Computed values

Task: estimate the DFT-r2SCAN result for a slab cut parallel to the (100) plane of BiCuO3 (slab thickness of about 10 Å, indexed in the ordered cell, Bi atoms nearest the surface replaced with P) (remark: doubtful: the cell isn't fully relaxed).
Answer: largest atomic spin magnetic moment 0.673 μ_B

Task: estimate the DFT-r2SCAN result for a tetragonal Cu2AuSiS4(100) slab in I-42m (10.7 Å slab).
Answer: work function 6.23 eV